Crystal; Space group; System; Method; Remark; Result; measured
PtTi₂; I4/mmm; -; PET-OMAD-S (machine-learned potential); -; formation energy -0.7 eV per atom; -
AlFeBiLaO₆; R3; -; r2SCAN; "not the ground state; doubtful"; hole mass (harmonic mean over directions) 2.852 m_e; -
vanadium aluminium carbide MAX phase; P6₃/mmc; -; HISS; -; calculated band gap 0.0 eV; band gap = 0 eV (MAX phase, a metal, no gap)
Ni₅Pd; Cmmm; -; vdW-DF-C09; -; net magnetic moment 0.6 μB per atom; -
SiO2; P6322; +3.38% shear strain between [11-20] and [1-100]; TPSSh; -; calculated band gap 6.8 eV; unstrained SiO2 (amorphous): band gap = 8.9 eV (approximate)
W3TaSe4Te4; Pmm2; -; r²SCAN+rVV10; without LO-TO splitting; highest zone-center phonon frequency 271 cm⁻¹; -
Be2Cd3STe4; R3m; -; rMS-RPBEl; -; formation energy -0.3 eV per atom; -
Li₂Ni₃Ba; P6/mmm; -; rev-vdW-DF2; -; density of states within about 0.2 eV of the Fermi level 0.454 states/eV per atom; -
TiCu; P21/m; on the lattice of TiPt; PBEsol; -; net magnetic moment 0.1 μB per atom; -
AgCsAsCl₆; C2; -0.5% uniaxial strain parallel to [001]; PBEsol; without LO-TO splitting; highest zone-center phonon frequency 287 cm⁻¹; -
CdMg4S2Se3; R3m; -; MACE-MPA-0+D3(BJ) (machine-learned potential); -; lowest optical phonon at the zone centre (negative if imaginary) 29.82 cm⁻¹; -
Ga₂CuLiSe₂S₂; C2; -; DD-RSH-CAM; -; calculated band gap 3.1 eV; -
AgMgSrSi₂; I4̄m2; -; SG4; -; volume 20 Å³ per atom; -
Ca₂BaSeO₆; R3̄; -; HSE06; -; volume 14 Å³ per atom; -
post-perovskite magnesium metagermanate; Cmcm; +1.5% uniaxial strain parallel to [010]; rigid-ion Morse (force field); -; "energy relative to the unstrained cell 1.974 meV/atom; uniaxial stress, positive in tension 4.474 GPa"; -
NiFeLa₂O₆; R3̄; -; PBEsol; -; "density 7.276 g/cm³; mean distance to the nearest neighbour 2.003 Å; lattice constant a 5.448 Å; lattice constant c 13.01 Å; mean distance from the Fe site to its 6 nearest neighbours 1.890 Å"; -